DFT results

DFT (r2SCAN) gives the (110) surface of CdZnTe2 [Pmc21] (7.7 Å film) an ionization energy of 5.52 eV.
DFT-PBEsol predicts that BaScAuSe3 (barium scandium gold selenide) [P21/m, monoclinic] has a calculated gap between filled and empty levels of 0.184 eV.
DFT-PBEsol gives the (10-10) Ag2V3S6Te surface [P-62m, hexagonal] (film thickness 9.4 Å) a surface energy of 1.15 J/m².
DFT (LDA) predicts that a neutral Se_i center in ordered Zr0.2Ti0.8Se2 [P-3m1, trigonal] (cell size N_atoms = 45) has a density of states within about 0.4 eV of the Fermi level of 0.389 states/eV per atom.